First-principles data

compound, system, method, remark, "E_t − E_v (+2/+1), 4H-SiC [eV]", "E_t − E_v (0/-1), 4H-SiC [eV]", "E_t − E_v (0/-2), 4H-SiC [eV]", "E_t − E_v (-1/-2), 4H-SiC [eV]"
P-substituted Si dangling-bond center (two C and one N back-bond neighbors) near the interface of nitrided SiO2 with the (11-20) face of 4H-SiC, 0.7 Å into the 4H-SiC from interface 1, TASK, one site in one model; one charge is only metastable; the same calculation in HSE06 missed its lab check, -0.55, 3.89, 3.61, 3.33